Calculated properties

ScYAlN$_{3}$ (P3m1, no. 156); DFT-PBEsol (remark: without LO-TO splitting); maximum zone-center phonon frequency (no LO-TO splitting) 659 cm^-1
rock-salt ScSb (Fm-3m, no. 225); DFT-PBEsol (remark: without LO-TO splitting); maximum zone-center phonon frequency (no LO-TO splitting) 222 cm^-1
NiRhAl (P3m1, no. 156); DFT-r2SCAN (remark: without LO-TO splitting); maximum zone-center phonon frequency (no LO-TO splitting) 392 cm^-1
half-Heusler MgCuBi (F-43m, no. 216); DFT (LDA) (remark: without LO-TO splitting); maximum zone-center phonon frequency (no LO-TO splitting) 200 cm^-1